## NbN (P-62m)
SevenNet-0 (machine-learned potential) results
formation enthalpy: -0.9 eV/atom
lab value: NbN (ε, hexagonal, P63/mmc): formation enthalpy = -234 kJ/mol

## BaSe2Te (P-42_1m)
MACE-MPA-0 (machine-learned potential) results
formation enthalpy: -1.0 eV/atom

## ZnFeZr2 (P4/mmm)
SevenNet-l3i5 (machine-learned potential) results
remark: doubtful: it relaxed to a cell whose proportions differ from the given one's by over 8%
formation enthalpy: -0.3 eV/atom

## SnTi3 (Pm-3m)
MACE-MPA-0 (machine-learned potential) results
formation enthalpy: -0.3 eV/atom

## ordered KZr0.5Ti0.5O3 (Cm), 1 + 1 superlattice
rMS-RPBEl results
remark: doubtful: it includes the strain energy of another functional's geometry
formation enthalpy: -2.2 eV/atom

## VNbC2 (Pmmn), 2 + 2 superlattice
PBEsol results
formation enthalpy: -0.5 eV/atom

## ordered ZrTe0.5Se0.5 (Pmc2_1)
MACE-MPA-0 (machine-learned potential) results
formation enthalpy: -1.0 eV/atom

## CaGeN (P4/nmm)
HSE06 results
formation enthalpy: -0.6 eV/atom